Calculated properties

Crystal & Symmetry & Case & Theory & Ionization potential (IP) [eV] \\
\hline
double perovskite NaLa$_{2}$IrO$_{6}$ (010) surface & - & O-terminated, with O and La beneath, from the bulk band edges & r2SCAN meta-GGA & 4.76 \\
Cd$_{3}$ZnSe$_{4}$ (110) surface & P$\bar{4}$3m & CdZnSe$_{2}$-terminated, with Se beneath, from the bulk band edges & r²SCAN+rVV10 & 6.03 \\